- the reaction Mo(CH2CHCHCH2)3(g) + 6 HCHO(g) → Mo(s) + 6 C2H2(g) + 6 CO(g) + 9 H2(g): ωB97M(2) with measured sublimation enthalpies (remark: the same calculation in ωB97M-V missed its lab check) reaction enthalpy at 298 K 11.20 eV
- gas-phase dissociative ionization e⁻ + MoCpH(CO)3 → MoH(CO)3⁺ + Cp + 2 e⁻: r²SCAN-D4//ωB97X-D3(BJ) (remark: not checked against measurements) thermochemical threshold energy at 0 K 12.14 eV